Simulation summary

[HISS] α-quartz silicon dioxide, C–vacancy complex (CO–VO), net spin 1 μB at charge +1 and 2 μB at charge 0 (remark: the spin is unsure): ΔQ (+1/0) = 3.72 amu^½ Å, largest atom displacement on changing charge state, +1/0 = 0.59 angstrom
[HISS] alpha-aluminum oxide (No. 167), Na substituting for Al (NaAl), net spin 1 μB at charge -1 and 0 μB at charge -2: ΔQ (-1/-2) = 1.51 amu^½ Å, largest atom displacement on changing charge state, -1/-2 = 0.15 angstrom
[DD-r2SCAN] monoclinic hafnia, Sc–Cu complex (Sc_Hf–Cu_i), net spin 1 μB at charge -1 and 0 μB at charge -2 (remark: one charge is never the lowest (negative U)): ΔQ (-1/-2) = 2.52 amu^½ Å, largest atom displacement on changing charge state, -1/-2 = 0.14 angstrom
[HSE06] wurtzite GaN (P63mc), Li on Ga's site next to O on N's site, net spin 2 μB at charge +1 and 1 μB at charge 0: ΔQ (+1/0) = 1.82 amu^½ Å, largest atom displacement on changing charge state, +1/0 = 0.22 angstrom
[HSE06] bixbyite In2O3 (Ia-3), Mo on In's site next to a vacancy of In, on the In site with 6 O neighbours at a mean 2.19 Å and the In site with 6 O neighbours at a mean 2.19 Å, net spin 0 μB at charge +2 and 1 μB at charge +1, in a metastable form at charge +1 (remark: one charge is never the lowest (negative U)): ΔQ (+2/+1) = 2.65 amu^½ Å, largest atom displacement on changing charge state, +2/+1 = 0.30 angstrom
[HISS] silicon (Si), Au–N complex (AuSi–NSi), net spin 1 μB at charge +1 and 2 μB at charge 0 (remark: the spin is unsure): ΔQ (+1/0) = 1.77 amu^½ Å, largest atom displacement on changing charge state, +1/0 = 0.10 angstrom
[HSE06] beta-Ga2O3 (C2/m), N on O's site next to a vacancy of O, on the O site with 4 Ga neighbours at a mean 2.01 Å and the O site with 3 Ga neighbours at a mean 1.87 Å, net spin 1 μB at charge +2 and 0 μB at charge +1, in a metastable form at charge +1: ΔQ (+2/+1) = 2.17 amu^½ Å, largest atom displacement on changing charge state, +2/+1 = 0.20 angstrom
[r²SCAN] 3C-SiC (F-43m), interstitial Si, net spin 1 μB at charge +1 and 0 μB at charge 0 (remark: one charge is never the lowest (negative U)): ΔQ (+1/0) = 0.66 amu^½ Å, largest atom displacement on changing charge state, +1/0 = 0.05 angstrom
[r²SCAN] beta-Si3N4 (P63/m), C on Si's site next to C on Si's site, net spin 0 μB at charge -2 and 1 μB at charge -3, in a metastable form at charge -2 (remark: it has rearranged away from the named sites; one charge is never the lowest (negative U)): ΔQ (-2/-3) = 3.79 amu^½ Å, largest atom displacement on changing charge state, -2/-3 = 0.81 angstrom
[r²SCAN] wurtzite AlN (P63mc), Ca on Al's site next to a vacancy of N, net spin 0 μB at charge 0 and 1 μB at charge -1: ΔQ (0/-1) = 1.53 amu^½ Å, largest atom displacement on changing charge state, 0/-1 = 0.13 angstrom
[r²SCAN] rhombohedral LAO, Ni substituting for Al (NiAl), net spin 1 μB at charge 0 and 2 μB at charge -1: ΔQ (0/-1) = 1.99 amu^½ Å, largest atom displacement on changing charge state, 0/-1 = 0.12 angstrom
[HISS] monoclinic zirconium dioxide (No. 14), Sr substituting for Zr (SrZr), net spin 0 μB at charge 0 and 1 μB at charge -1, in a metastable form at charge -1 (remark: one charge is never the lowest (negative U)): ΔQ (0/-1) = 7.30 amu^½ Å, largest atom displacement on changing charge state, 0/-1 = 1.41 angstrom